Computed values

With r2SCAN+rVV10, we obtain for ZrCl4 adsorbed on bare tetragonal W2N(001), of the β-Mo2N type (coverage 0.68 per nm², intact) (remark: the surface is metastable, as it has a lower form) a shortest adsorbate–surface Zr–W distance of 2.93 Å, a shortest adsorbate–surface Cl–W distance of 2.50 Å and a largest change in Zr-Cl bond length on adsorption of 0.208 Å.